* Y4BiTe3 (No. 139), (100) surface plane, film 6.1 angstroms in thickness: DFT (r2SCAN) mean nearest-neighbor separation 3.088 Å, z_max − z_min of the slab's atomic positions 3.962 Å, smallest interatomic separation 3.068 Å
* Rb2GeAs2 (No. 72), neutral arsenic-site vacancy, 30 atoms per supercell, pure elements as reference: r²SCAN+D3(BJ) (remark: doubtful: it includes the strain energy of another functional's geometry) defect formation energy 1.84 eV
* NbAu4Ag (No. 123), (110) surface plane, film 8.1 angstroms in thickness: r²SCAN+SOC work function 4.69 eV
* NiBi (Cmcm): DFT (r2SCAN) density of states within about 0.2 eV of the Fermi energy 0.593 states/eV per atom, average vF 5.604 10⁵ m/s